1. Bi3SbTe6 (space group R-3m), interstitial P, an ordered alloy: HSE06 distance from the P atom to its nearest neighbour, Te (charge +3) 2.49 Å, distance from the P atom to its nearest neighbour, Te (charge -1) 2.43 Å